Simulation summary

| compound | symmetry | theory | calcium electric field gradient (V$_{zz}$) [×10²¹ V/m²] | Ca quadrupolar asymmetry parameter η$_{Q}$ | magnitude of the Ca quadrupole coupling constant [MHz] | highest Ca NQR frequency [MHz] | copper electric field gradient (V$_{zz}$) [×10²¹ V/m²] | Cu quadrupolar asymmetry parameter η$_{Q}$ |
|---|---|---|---|---|---|---|---|---|
| tetragonal CaCuSi | No. 109 | r2SCAN | -0.45 | 0.92 | 0.442 | 0.086 | 7.00 | 0.34 |